Calculated properties

| Compound | Symmetry | Theory | Result |
|---|---|---|---|
| V2WRh5 | Pbam | r2SCAN meta-GGA | interband ε_2 at 3 eV 25; interband ε_2 at 5 eV 8.8 |
| Mo5Cr | Cmmm | r2SCAN meta-GGA | interband ε_2 at 3 eV 26; interband ε_2 at 5 eV 18 |
| Au8GaGe2 | P2/m | r2SCAN meta-GGA | interband ε_2 at 0.5 eV 91; interband ε_2 at 0.75 eV 69; interband ε_2 at 1 eV 52; interband ε_2 at 1.25 eV 41; interband ε_2 at 1.5 eV 30; interband ε_2 at 2 eV 16 |
| DyMo6Se8 | R-3 | r2SCAN meta-GGA | interband ε_2 at 3 eV 13; interband ε_2 at 5 eV 13 |
| SrNi2Cu | R-3m | r2SCAN meta-GGA | interband ε_2 at 0.5 eV 17; interband ε_2 at 0.75 eV 19; interband ε_2 at 1 eV 18; interband ε_2 at 1.25 eV 16; interband ε_2 at 1.5 eV 16; interband ε_2 at 2 eV 13 |
| Ba3Ga2SnGe | Imm2 | r2SCAN meta-GGA | interband ε_2 at 0.5 eV 4.8; interband ε_2 at 0.75 eV 8.8; interband ε_2 at 1 eV 13; interband ε_2 at 1.25 eV 13; interband ε_2 at 1.5 eV 13; interband ε_2 at 2 eV 15 |
| Mg2InSn2 | P4/mbm | r2SCAN meta-GGA | interband ε_2 at 0.5 eV 93; interband ε_2 at 0.75 eV 42; interband ε_2 at 1 eV 21; interband ε_2 at 1.25 eV 20; interband ε_2 at 1.5 eV 27; interband ε_2 at 2 eV 39 |
| Ca2PdSn | Amm2 | r2SCAN meta-GGA | interband ε_2 at 3 eV 6.7; interband ε_2 at 5 eV 4.8 |
| ScAu4 | I4/m | r2SCAN meta-GGA | interband ε_2 at 0.5 eV 11; interband ε_2 at 0.75 eV 9.1; interband ε_2 at 1 eV 11; interband ε_2 at 1.25 eV 23; interband ε_2 at 1.5 eV 36; interband ε_2 at 2 eV 26 |
| NbMn3Rh4 | P4/mmm | r2SCAN meta-GGA | interband ε_2 at 0.5 eV 38; interband ε_2 at 0.75 eV 33; interband ε_2 at 1 eV 39; interband ε_2 at 1.25 eV 44; interband ε_2 at 1.5 eV 45; interband ε_2 at 2 eV 26 |
| Sc3Zr2Si3 | P63/mcm | r2SCAN meta-GGA | interband ε_2 at 0.5 eV 29; interband ε_2 at 0.75 eV 17; interband ε_2 at 1 eV 16; interband ε_2 at 1.25 eV 23; interband ε_2 at 1.5 eV 25; interband ε_2 at 2 eV 18 |
| Y5MgIn6 | Immm | r2SCAN meta-GGA | interband ε_2 at 0.5 eV 86; interband ε_2 at 0.75 eV 48; interband ε_2 at 1 eV 30; interband ε_2 at 1.25 eV 24; interband ε_2 at 1.5 eV 22; interband ε_2 at 2 eV 21 |
| LaScAg2 | P4/mmm | r2SCAN meta-GGA | interband ε_2 at 0.5 eV 81; interband ε_2 at 0.75 eV 53; interband ε_2 at 1 eV 23; interband ε_2 at 1.25 eV 14; interband ε_2 at 1.5 eV 14; interband ε_2 at 2 eV 11 |
| YAu4 | I4/m | r2SCAN meta-GGA | interband ε_2 at 3 eV 10; interband ε_2 at 5 eV 7.3 |
| Nb2IrSe6 | C2/m | r2SCAN+rVV10 | interband ε_2 at 3 eV 11; interband ε_2 at 5 eV 10 |
| SrNiSn | C2/m | r2SCAN meta-GGA | interband ε_2 at 3 eV 8.8; interband ε_2 at 5 eV 5.4 |
| Ta6MoOs | I4/mmm | r2SCAN meta-GGA | interband ε_2 at 0.5 eV 37; interband ε_2 at 0.75 eV 22; interband ε_2 at 1 eV 23; interband ε_2 at 1.25 eV 27; interband ε_2 at 1.5 eV 27; interband ε_2 at 2 eV 20 |
| Zr2V3W | R-3m | r2SCAN meta-GGA | interband ε_2 at 3 eV 18; interband ε_2 at 5 eV 11 |
| Y2Co2Ga | Immm | r2SCAN meta-GGA | interband ε_2 at 3 eV 13; interband ε_2 at 5 eV 6.9 |
| Mg12InGa6 | R-3 | r2SCAN meta-GGA | interband ε_2 at 0.5 eV 210; interband ε_2 at 0.75 eV 111; interband ε_2 at 1 eV 87; interband ε_2 at 1.25 eV 61; interband ε_2 at 1.5 eV 47; interband ε_2 at 2 eV 22 |
| SrCu2Zn | R-3m | r2SCAN meta-GGA | interband ε_2 at 3 eV 4.2; interband ε_2 at 5 eV 3.7 |
| Ta5Al3C | P63/mcm | r2SCAN meta-GGA | interband ε_2 at 3 eV 15; interband ε_2 at 5 eV 9.0 |
| CdSnGeAsP | P1 | r2SCAN meta-GGA | interband ε_2 at 3 eV 18; interband ε_2 at 5 eV 11 |
| CaNi4Cu | P-6m2 | r2SCAN meta-GGA | interband ε_2 at 0.5 eV 60; interband ε_2 at 0.75 eV 37; interband ε_2 at 1 eV 41; interband ε_2 at 1.25 eV 35; interband ε_2 at 1.5 eV 32; interband ε_2 at 2 eV 19 |